## PaTcSn (P-62m)
r2SCAN results
E$_{form}$: -0.33 eV/atom

## Sc(C$_{2}$H$_{3}$O$_{3}$N$_{2}$)(OH)F (Cc, monoclinic)
HSE06 results
E$_{form}$: -1.45 eV/atom

## InO (I4/mmm, tetragonal)
revTPSS results
E$_{form}$: -1.33 eV/atom

## ZrCl$_{2}$ (P6$_{3}$/mmc, hexagonal)
optB86b-vdW results
E$_{form}$: -1.92 eV/atom
lab value: ZrCl2 (phase not stated): formation enthalpy -120 kcal/mol (single crystal, 298.15 K)

## Li3Ti2V3FeCo4Ge5 (Imm2)
r²SCAN+rVV10 results
E$_{form}$: -0.39 eV/atom

## ScTa$_{3}$S$_{6}$ (P6$_{3}$/mcm, hexagonal)
HSE06 results
E$_{form}$: -1.54 eV/atom

## GeOF$_{2}$ (Pna2$_{1}$, orthorhombic)
HSE06 results
E$_{form}$: -2.18 eV/atom

## K2SnSbCl (P3m1)
r²SCAN+rVV10 results
E$_{form}$: -1.17 eV/atom